Within a thermal average over PBEsol's bands (fitted to HSE06's, with spin-orbit coupling), wurtzite MgTe (space group P63mc) (carriers: holes) is found to have a conductivity effective mass of holes from the HSE06 band structure of 1.120 m_e. Ca2PtH2 (space group I4/mmm, No. 139) was studied in hybrid DFT (HSE06), where its heat of formation equals -0.65 eV/atom. ordered In0.5Ga0.5S (space group R3m, No. 160) was studied in DFT (r2SCAN), where its average volume per atom equals 24.9 Å³/atom. Within DFT-PBEsol, Fe3AlTe2 (space group P6_3/mmc, No. 194) is found to have a G-modulus of 27 GPa and an elastic modulus (E) of 68 GPa. Within hybrid DFT (HSE06), Pt7I2Br12 (space group Cmce, No. 64) is found to have a calculated smallest direct gap of 0.66 eV and a calculated band gap with SOC of 0.62 eV. Within DFT (r2SCAN), Ba2Sr2Ga3Al3O12Te (space group P23, No. 195) is found to have an average volume per atom of 19.4 Å³/atom. Within DFT (r2SCAN), Zr8C2N3 (space group C2/m, No. 12) is found to have an average volume per atom of 15.3 Å³/atom. Within Boltzmann equation in r²SCAN+rVV10, Ca2Bi (space group I4/mmm, No. 139) is found to have a relative coherence contribution to the lattice thermal conductivity at 300 K (dispersion-corrected r2SCAN) of 4.00 %, a κL,max/κL,min at 300 K (r2SCAN, BTE) of 1.21, a minimum over directions of the lattice thermal conductivity κl at 300 K from r2SCAN Boltzmann transport of 2.59 W m⁻¹ K⁻¹, a mean relative phonon linewidth at 300 K (dispersion-corrected r2SCAN) of 2.2 % and an average lattice thermal conductivity at 300 K from the Boltzmann transport equation with r2SCAN of 2.95 W m⁻¹ K⁻¹. Within hybrid DFT (HSE06), ordered Mg0.5Zn0.5Br2 (space group I4_1cd, No. 110) is found to have a calculated band gap Eg of 5.03 eV. Within r²SCAN+rVV10, perovskite mercury titanate (space group R-3c, No. 167) is found to have a heat of formation of -2.16 eV/atom. Within hybrid DFT (HSE06), CsVW2S6 (space group P-62m) is found to have a calculated band gap Eg of 1.68 eV. Within r²SCAN+rVV10, Sr3LaBi3 (space group R3c, No. 161) is found to have a heat of formation of -1.21 eV/atom. Measurements on SiC (4H, P63mc) find a work function of 4.5 eV. Within DFT (r2SCAN), a (2 1 1) slab of silicon carbide (space group Pa-3, No. 205) is found to have a work function of 4.85 eV. CuAlGeSiAs4 (space group Pc, No. 7) was studied in HSE06 with independent particles, at long wavelengths, where its long-wavelength birefringence in the independent-particle approximation with HSE06 bands equals 0.111 and its independent-particle refractive index n(λ → ∞) from the HSE06 band structure equals 3.26. Within a learned potential, harmonic, on a structure that the potential relaxed and DFT didn't, Pr4YGa (space group P4/mmm) (element: Y) is found to have a lowest Γ-point optical phonon frequency from a machine-learned potential (negative if imaginary) of 49 cm-1, a highest Γ-point phonon frequency without LO-TO splitting (machine-learning potential) of 138 cm-1, a lowest vibrational wavenumber among modes that double the unit cell (machine-learned force field, negative when imaginary) of -23 cm-1, a largest imaginary phonon frequency from a machine-learning potential (given as negative, 0 if none) of -23 cm-1 and a highest phonon frequency from a machine-learned interatomic potential of 158 cm-1. Experimentally, V2O5 (Pmmn) has a thermal conductivity of 4.4 W/(m K) (298 K). Within Boltzmann equation in PET-MAD, on a structure that the potential relaxed and DFT didn't, V2O5 (space group C2/m) (temperature: 300) is found to have a proportion of lattice thermal conductivity due to interband phonon tunnelling at 300 K (Boltzmann transport, machine-learned interatomic potential) of 13.67 %, a four-phonon scattering rate normalized to the total rate for heat-carrying phonons at 300 K (BTE with MLP force constants) of 12.5 %, a Λ50 at 300 K (phonon BTE, MLIP) of 14.9 nm, a lattice thermal conductivity κa at 300 K (Boltzmann transport, ML potential) of 2.10 W m⁻¹ K⁻¹, a BTE-calculated LTC along the b axis at 300 K using a machine-learning force field (MLFF) of 6.60 W m⁻¹ K⁻¹ and a lattice thermal conductivity κL in the c direction at 300 K from the phonon BTE with a machine learning interatomic potential of 2.93 W m⁻¹ K⁻¹.